1. rubidium strontium cobalt bromide (RbSrCo$_{2}$Br$_{8}$) (space group P$\bar{1}$, #2): r²SCAN+U+rVV10 electron band mass 24.00 m_e
2. Cu$_{2}$SeSiTe$_{2}$ (space group Cmc2$_{1}$, #36): r2SCAN electron band mass 0.50 m_e
3. C$_{24}$H$_{16}$Cu$_{4}$N$_{30}$ (space group P$\bar{1}$, #2): r²SCAN+rVV10 electron band mass 33.00 m_e
4. copper gallium tin selenide (CuGaSnSe$_{4}$) (space group I$\bar{4}$, #82): r²SCAN+rVV10 electron band mass 0.15 m_e
5. α-NaO$_{3}$V: r2SCAN electron band mass 15.00 m_e
6. AsIMgSr (space group R$\bar{3}$m, #166): r²SCAN+rVV10 electron band mass 0.44 m_e
7. Ca$_{3}$F$_{2}$O$_{12}$Ta$_{4}$ (space group R$\bar{3}$m, #166): r2SCAN electron band mass 0.91 m_e
8. C3H9AlCl3P (space group P21/m): r²SCAN+rVV10 electron band mass 1.60 m_e
9. Cl$_{5}$ORb$_{2}$Re (space group I4mm, #107): r²SCAN+rVV10 electron band mass 3.70 m_e
10. sodium lutetium ruthenium hydride (NaLuRuH$_{6}$) (space group F$\bar{4}$3m, #216): r2SCAN electron band mass 0.67 m_e
11. CrPS$_{2}$Se$_{2}$ (space group C2/m, #12): r²SCAN+rVV10 electron band mass 0.81 m_e
12. Cl$_{12}$RhSbTl$_{4}$ (space group P4/mmm, #123): r²SCAN+rVV10 electron band mass 0.88 m_e
13. Rb2NiPt2Se4 (space group Fmmm): r²SCAN+rVV10 electron band mass 0.99 m_e
14. C$_{16}$H$_{12}$O$_{10}$ (space group P$\bar{1}$, #2): r²SCAN+rVV10 electron band mass 11.00 m_e
15. ClH$_{2}$Li (space group Amm2, #38): r²SCAN+rVV10 electron band mass 1.00 m_e
16. magnesium indium vanadium oxide (MgInVO$_{4}$) (space group C2/m, #12): r²SCAN+U electron band mass 6.80 m_e
17. Zn2FeCr3O8 (space group R-3m): r²SCAN+U electron band mass 26.00 m_e
18. cesium bismuth neptunium selenide (Cs$_{3}$Bi$_{3}$NpSe$_{8}$) (space group R$\bar{3}$m, #166): r²SCAN+rVV10 electron band mass 9.40 m_e
19. BrO$_{3}$Rb (space group R3m, #160): r2SCAN electron band mass 0.88 m_e
20. cesium samarium cadmium telluride (CsSmCdTe$_{3}$) (space group Cmcm, #63): r²SCAN+rVV10 electron band mass 0.58 m_e
21. sodium cadmium cobalt oxide (Na$_{2}$CdCoO$_{4}$) (space group I$\bar{4}$, #82): r²SCAN+U electron band mass 16.00 m_e
22. francium silver chloride FrAgCl2 (space group Cmcm): r²SCAN+rVV10 electron band mass 0.35 m_e
23. sodium lead plutonium telluride (Na$_{2}$PbPuTe$_{4}$) (space group P2/m, #10): r²SCAN+rVV10 electron band mass 9.80 m_e
24. AgCrHfS4 (space group P2/m): r2SCAN electron band mass 0.67 m_e
25. As$_{2}$Cs$_{2}$O$_{8}$Th (space group I4$_{1}$/amd, #141): r2SCAN electron band mass 0.57 m_e
26. radium beryllium hydride (RaBe$_{2}$H$_{6}$) (space group C2/c, #15): r2SCAN electron band mass 0.53 m_e
27. lanthanum chromium titanium oxide (LaCrTiO$_{6}$) (space group P$\bar{3}$1c, #163): r²SCAN+U electron band mass 3.50 m_e
28. sodium lithium chloride (Na$_{4}$LiCl$_{5}$) (space group C2/m, #12): r2SCAN electron band mass 0.42 m_e
29. gadolinium rhenium oxide (Gd$_{2}$ReO$_{5}$) (space group I4/m, #87): r2SCAN electron band mass 1.70 m_e
30. C12H18AgN5O3S (space group Pmn21): r²SCAN+rVV10 electron band mass 5.50 m_e
31. potassium europium oxide (KEuO$_{2}$) (space group P6$_{3}$/mmc, #194): r2SCAN electron band mass 8.90 m_e
32. CuPSe$_{4}$ (space group C2/c, #15): r²SCAN+rVV10 electron band mass 0.87 m_e